First-principles data

At the r2SCAN with spin–orbit coupling + Boltzmann transport with a constant relaxation time level, Y2MgGe2 (P4/mbm) (r2SCAN structure) (remark: the same calculation in r2SCAN missed its lab check on Hall coefficients for a constant mean free path) shows an ordinary low-field Hall coefficient RH for B ∥ a at 295 K (negative for electrons) of -1.79 ×10⁻¹⁰ m³/C, a RH (ordinary, B → 0, B ∥ c, T = 295 K, negative if electron-like) of 20.4 ×10⁻¹⁰ m³/C and an ordinary RH at 295 K (low-field limit, directional average, negative if electron-like) of 5.62 ×10⁻¹⁰ m³/C.
According to RPBE, Au_Ag in Ag (remark: the same calculation in PBEsol missed its lab check) has an Ω_rel of -0.4 Å3, a slope of the defect formation energy versus biaxial strain in the (111) plane (tensile positive) of 2 meV/% and a strain derivative of the defect formation energy under uniaxial tension along [100] of 0 meV/%.
According to r2SCAN+rVV10//rev-vdW-DF2, the elementary step Al(C2H5)F2* + * → Al(C2H5)F* + F* on Al3Ta(110) with Al termination (remark: the same calculation in rev-vdW-DF2 missed its lab check; the top lies below the separated reactants or products) has an activation energy from the adsorbed reactant of 0.76 eV and a TS energy vs. gas-phase reactant of -1.69 eV.
At the harmonic transition-state theory on optB88-vdW//rev-vdW-DF2 level, the reaction step from CoCl2* and SiH3* to CoCl* and SiH3Cl* on the Co(0001) facet (remark: the same calculation in rev-vdW-DF2 missed its lab check on barriers; no saddle was found on the path; a reactant or product has no intact minimum) shows a lg(kf/s⁻¹) at 200 °C, site-normalised, unit coverages of -9.1, a lg(kf/s⁻¹) at 300 °C, site-normalised, unit coverages of -4.7 and a lg(kf/s⁻¹) at 400 °C, site-normalised, unit coverages of -1.5.
At the CCSD(T)//ωB97X-D3(BJ) level, the reaction SiHFCl(g) + e⁻ → SiHF(g) + Cl⁻(g) (remark: not checked against measurements) shows a 0 K thermochemical limit for the reaction of -0.20 eV.
At the rev-vdW-DF2 level, N(CH3)2* on Si-terminated CoSi2(111) shows a total net Bader charge summed over the adsorbate atoms of -0.62 e, a work function shift on adsorption at 1 adsorbate per 1.12 nm² of -0.69 eV and an ω_max of the adsorbate (harmonic) of 3033 1/cm.
At the PBEsol on r2SCAN geometries level, an extra Na atom in amorphous Ta3N5 (Fermi level at mid-gap) (remark: not checked against measurements; a learned potential made the glass) shows a most stable charge state of 1 e.
At the B2GP-PLYP-D3(BJ)//ωB97X-D3(BJ) level, the gas-phase dissociative ionization e⁻ + SiMe3(CH2Ph) → SiMe3 + CH2Ph⁺ + 2 e⁻ (remark: not checked against measurements) shows a 0 K thermochemical limit for the reaction of 10.55 eV.
At the transition-state theory on optB88-vdW//r2SCAN+rVV10 level, the reaction O-H* + MoO2Cl2 → O-MoO2Cl* + HCl at a full inhibitor layer of acetic acid (bound by AcOH + OH* → C2H3O2* + H2O; 3.4 per nm²) on a-SiO2 with a surface OH coverage of 4.1 per nm² (lateral cell area 1.45 nm², under 10 Pa of gas) (remark: not checked against measurements; one patch of a glass that a learned potential made; the slab has a lower form; with estimated vibrations) shows a log10 of the net rate per site in s⁻¹ at 250 °C, ignoring competing reactions of -6.3, a log10 of the net rate per site in s⁻¹ at 400 °C, ignoring competing reactions of -5.1 and a log10 of the net rate per site in s⁻¹ at 550 °C, ignoring competing reactions of -4.3.
According to a collision-limit estimate on r2SCAN-D4//PBE0-D3(BJ), the gas-phase reaction MgCp(SMe) → MgCp + SMe (remark: not checked against measurements) has a log10 of an upper bound on the high-pressure rate constant in s⁻¹ at 200 °C of -16.2, a log10 of an upper bound on the high-pressure rate constant in s⁻¹ at 300 °C of -10.3 and a log10 of an upper bound on the high-pressure rate constant in s⁻¹ at 400 °C of -6.2.
At the harmonic transition-state theory on RPBE//rev-vdW-DF2 level, the elementary step CHOH* → CH* + OH* on RhAl(110) with mixed Al/Rh termination shows a log10 of the rate constant of the forward reaction in s⁻¹ at 200 °C of 8.4, a log10 of the rate constant of the forward reaction in s⁻¹ at 300 °C of 9.1, a log10 of the rate constant of the forward reaction in s⁻¹ at 400 °C of 9.7 and a log10 of the backward rate constant in site⁻¹ s⁻¹ at 300 °C and unit coverages of 7.0.
At the r2SCAN+rVV10 level, an unsupported (111) nanosheet comprising 3 cationic layers of m-HfO2 (P21/c) (exchange of one O for 2 F on both faces, 4 per face per 49 Å² cell) (remark: not checked against measurements) shows an avg. cation Bader charge, cation layer no. 1 from surface, avg. of both faces of 2.74 e and an avg. cation Bader charge, cation layer no. 2 from surface, avg. of both faces of 2.65 e.
At the DLPNO-CCSD(T)/CBS//B3LYP-D4 plus ωB97M-V/SMD solvation level, HF-mediated Si–O bond scission in the SiO2 model cluster SiF3-OSiH3 in water (with 3 extra explicit water molecules and 1 M etchant, via an associative route) (remark: this method missed its lab check) shows a Gibbs free energy of the reactant complex relative to the separated reactants at 25 °C of 27.7 kJ mol⁻¹, a Gibbs free energy of the first transition state (Si-F bond formation and 2 H transfers) relative to the separated reactants at 25 °C of 44.5 kJ mol⁻¹, a G(first intermediate, adduct) − G(separated reactants) at 25 °C of 10.5 kJ mol⁻¹, a Gibbs free energy of TS2 (Si–O bond formation with H transfer) relative to the separated reactants at 25 °C of 33.9 kJ mol⁻¹, a G_rel of intermediate 2 (adduct, 25 °C, reference: reactants at infinite separation) of 24.1 kJ mol⁻¹ and a Gibbs free energy change for forming the third intermediate (adduct) from the isolated reactants at 25 °C of 9.1 kJ mol⁻¹.
According to HSE06-D3(BJ)//r2SCAN+rVV10, the reaction Ru(tmm)(CO)3 → Ru(tmm)(CO)2* + CO (Ru(tmm)(CO)3 = tricarbonyl(trimethylenemethane)ruthenium) at a full inhibitor layer of butanethiol (bound by BuSH + OH* → C4H9S* + H2O; 5.2 per nm²), less one molecule per cell, on a-InGaZnO4 with a surface OH coverage of 6.9 per nm² (simulation cell cross-section 1.16 nm²) (remark: not checked against measurements; one patch of a glass that a learned potential made; the slab has a lower form) has a reaction energy with the products still adsorbed, referenced to the separated reactants of 2.43 eV and a reaction energy including product desorption, relative to the separated reactants of 2.45 eV.
At the transition-state theory with Eckart tunneling on PBE0-D3(BJ)//ωB97X-D3(BJ) level, the gas-phase silylation reaction Ga(C2H5)3 + SiH4 → Ga(C2H5)2(SiH3) + C2H6 (remark: not checked against measurements) shows a log10 rate constant (cm3 molecule-1 s-1, 100 °C, high-P limit) of -28.2, a log10 rate constant (cm3 molecule-1 s-1, 200 °C, high-P limit) of -25.1, a log10 rate constant (cm3 molecule-1 s-1, 300 °C, high-P limit) of -22.9 and a log10 rate constant (cm3 molecule-1 s-1, 400 °C, high-P limit) of -21.4.
According to rev-vdW-DF2, pseudomorphic Nb on Rh(111) (remark: the same calculation in r2SCAN+rVV10 missed its lab check on wetting) has an incremental formation energy per atom of layer 1 vs. unstrained bulk metal (negative values indicate wetting) of 0.07 eV, an energy change per atom on transferring metal from its unstrained bulk to monolayer 2 of 0.23 eV, an energy change per atom on transferring metal from its unstrained bulk to monolayer 3 of 0.44 eV, a difference in surface energy between the 1 ML-covered and clean substrate, film atoms referenced to the bulk metal of 0.18 J/m² and an energy change per atom on swapping the first monolayer with the substrate's outermost layer of -0.83 eV.